DFT results

[rev-vdW-DF2//r2SCAN+rVV10] clean Ru(0001) surface, reaction [CHO2]* + Hf(NMe2)4 → NMe2* + [CHO2]Hf(NMe2)3* (Hf(NMe2)4 = tetrakis(dimethylamido)hafnium) at a full inhibitor layer of HCOOH (bound by HCOOH → CHO2* + ½ H2; 7.6 per nm²), 1.57 nm² cell (remark: not checked against measurements; includes a rearrangement of the surface): energy change of reaction from isolated reactants to adsorbed products = -0.25 eV
[RPBE//rev-vdW-DF2] CH2CH(CH2)O* + O* → CH2CH(CH)O* + OH* step on the (111) surface of Mo (remark: not checked against measurements): ΔE_rxn (species adsorbed separately) = 0.49 eV